First-principles data

[PET-MAD-S 1.6 (machine-learned potential)] Pb4S4SeSn (space group R-3m), (0001)-plane biaxial strain: +2%, cell clamped out of plane: energy relative to the unstrained cell = 7.717 meV/atom, mean in-plane stress, positive in tension = 2.206 GPa
[r²SCAN] Ge3Si6Sn (space group R3m), (0001)-plane biaxial strain: +2.4%, cell clamped out of plane: energy relative to the unstrained cell = 15.53 meV/atom, mean in-plane stress, positive in tension = 4.410 GPa
[rVV10] MgSbO2F (space group P21/m), -2% uniaxial strain along [001]: energy relative to the unstrained cell = 1.260 meV/atom, uniaxial stress, positive in tension = -1.480 GPa
[GGA-PBEsol] stannite-type Cu2GeHgS4, applied [001]–[110] shear of +2.25%: energy relative to the unstrained cell = 1.189 meV/atom, shear stress = 0.870 GPa
[MACE-MPA-0 (machine-learned potential)] Ca4FeN2NiPt2 (space group I4/mmm), -1.6% biaxial strain parallel to (001): energy relative to the unstrained cell = 5.214 meV/atom, mean in-plane stress, positive in tension = -3.004 GPa
[bond-order (force field)] Cd4SeTe3 (space group Pm), -1.5% biaxial strain parallel to (001): energy relative to the unstrained cell = 3.232 meV/atom, mean in-plane stress, positive in tension = -1.067 GPa
[GGA-PBEsol] wurtzite MgSe (space group P63mc), +3.6% biaxial strain in the (11-20) plane: energy relative to the unstrained cell = 14.25 meV/atom, mean in-plane stress, positive in tension = 2.530 GPa
[r²SCAN] AcHgIO6 (space group P312), -3% biaxial strain parallel to (0001): energy relative to the unstrained cell = 19.16 meV/atom, mean in-plane stress, positive in tension = -6.539 GPa
[r²SCAN] magnesium gallium hafnium oxide (MgGa2HfO6) (space group R3), under uniaxial strain of +2.4% in the [11-20] direction, other dimensions fixed: energy relative to the unstrained cell = 6.115 meV/atom, uniaxial stress, positive in tension = 7.629 GPa
[GGA-PBEsol] Mn-Al-Sn compound MnAlSn (space group Pnma), +1.6% biaxial strain parallel to (001): energy relative to the unstrained cell = 3.946 meV/atom, mean in-plane stress, positive in tension = 2.594 GPa
[GFN1-xTB (tight binding)] AsB3N2 (space group I-4m2), +2.25% [110] uniaxial strain: energy relative to the unstrained cell = 5.349 meV/atom, uniaxial stress, positive in tension = 9.301 GPa
[r²SCAN] Sc3AlN4 (space group I4/mmm), -0.5% biaxial strain in the (001) plane: energy relative to the unstrained cell = 0.842 meV/atom, mean in-plane stress, positive in tension = -2.241 GPa
[WC] rubidium rhodium hydride (Rb3RhH6) (space group Fm-3m), -1.6% [110] uniaxial strain: energy relative to the unstrained cell = 0.429 meV/atom, uniaxial stress, positive in tension = -0.583 GPa
[optB86b-vdW] rhombohedral potassium niobate, applied [11-20]–[1-100] shear of +1.5%: energy relative to the unstrained cell = 0.645 meV/atom, shear stress = 1.055 GPa
[GGA-PBEsol] Li2PbGeS3Se (space group Cm), -2% biaxial strain in the (010) plane: energy relative to the unstrained cell = 4.181 meV/atom, mean in-plane stress, positive in tension = -1.641 GPa
[r²SCAN] B2NP (space group P3m1), +3% biaxial strain in the (10-10) plane, other dimensions held: energy relative to the unstrained cell = 28.10 meV/atom, mean in-plane stress, positive in tension = 16.25 GPa